Simulation summary

RuNiAl2 (space group P4/mmm), (110) surface, 6.3 Å film
functional: vdW-DF-cx
remark: doubtful: it includes the strain energy of another functional's geometry
surface energy: 2.4 J/m²

CaMg₄Sr(101̄0) surface (space group P6₃mc), 11.0 Å film
functional: PBEsol
surface energy: 0.6 J/m²

SnSiO4 (space group P-421m), (100) surface, 9.1 Å film
functional: MACE-MPA-0 (machine-learned potential)
surface energy: 0.8 J/m²

Co₂Fe₃Ni(010) surface (space group Cmmm), 11.7 Å film
functional: PET-OMat-S (machine-learned potential)
surface energy: 2.4 J/m²

Na3VO4 (space group I-42m), (100) surface, 7.5 Å film
functional: PBEsol
surface energy: 0.8 J/m²

La₂P₂TeZn(112̄0) surface (space group P6̄m2), 6.9 Å film
functional: RPBE
remark: doubtful: it includes the strain energy of another functional's geometry
surface energy: 0.6 J/m²

AlGa₂InSb₄(112̄0) surface (space group R3m), 4.4 Å film
functional: r²SCAN
surface energy: 0.4 J/m²

Au₄Cr(110) surface (space group I4/m), 9.3 Å film
functional: RPBE
remark: doubtful: it includes the strain energy of another functional's geometry
surface energy: 1.1 J/m²

NiAs-type PV(112̄0) surface, 12.4 Å film
functional: PET-OMAD-S (machine-learned potential)
surface energy: 2.2 J/m²

KNi₂Se₂(101) surface (space group I4/mmm), 3.7 Å film
functional: LDA
remark: doubtful: it includes the strain energy of another functional's geometry
surface energy: 0.6 J/m²

InSc₂(112̄0) surface (space group P6₃/mmc), 10.0 Å film
functional: MACE-MPA-0 (machine-learned potential)
surface energy: 1.1 J/m²

C₄MoSi₃(112̄0) surface (space group P3m1), 6.2 Å film
functional: PBEsol
surface energy: 2.5 J/m²